compound  symmetry  system  method  magnetic moment [μ_B/atom]
Co7Mn  #225  -  LDA  0.16
ReSrF6  #166  -  TM  0.38
Al5IrFe4  #123  +1.6% biaxial strain in the (001) plane  MGGAC  0.78
RhCdF6  #163  -  GAM  0.12